Crystal & System & Functional & Remark & Result \\
\hline
oxygen vacancy near the interface of (0001)-oriented Al$_{0.25}$Ga$_{0.75}$N with Al$_{2}$O$_{3}$ & 0.8 Å inside the amorphous Al$_{2}$O$_{3}$ from interface 1, where it meets the Ga face (0001) of Al$_{0.25}$Ga$_{0.75}$N, site with bonds to 2 Al and 1 Ga & hybrid DFT (HSE06) & one site in one model; a metastable level; a nearby site is lower; a lower state of another sort isn't counted; a lower structure may be missing; this method missed its lab check & (+2/+1) charge transition level above the VBM of Al$_{0.25}$Ga$_{0.75}$N 2.42 eV; trap level (+2/+1) below E$_{C}$ of Al$_{0.25}$Ga$_{0.75}$N 1.29 eV; (+2/+1) charge transition level above the a-Al$_{2}$O$_{3}$ VBM 2.71 eV; E$_{c}$ − E(+2/+1), amorphous Al$_{2}$O$_{3}$ 2.73 eV \\
N dangling bond (backed by three Ga) with added H near the interface of SiO2 on the polar faces of Al0.25Ga0.75N & 1.1 Å deep in Al$_{0.25}$Ga$_{0.75}$N, interface 2, N-face (000-1) Al$_{0.25}$Ga$_{0.75}$N/SiO$_{2}$ & HISS & one site in one model; a lower structure may be missing; the same calculation in HSE06 missed its lab check & (+1/0) charge transition level above the VBM of Al$_{0.25}$Ga$_{0.75}$N 0.71 eV \\
V_N near the Si$_{3}$N$_{4}$/Al$_{0.25}$Ga$_{0.75}$N interface on the polar faces of Al$_{0.25}$Ga$_{0.75}$N & amorphous Si$_{3}$N$_{4}$ on Al$_{0.25}$Ga$_{0.75}$N(000-1) (N face), interface no. 2, 4.0 Å from the interface into the Si$_{3}$N$_{4}$, site with 3 Si nearest neighbours & HISS & one site in one model; not converged with the cell's size; the same calculation in HSE06 missed its lab check & (+3/+1) charge transition level above the VBM of Al$_{0.25}$Ga$_{0.75}$N 2.48 eV \\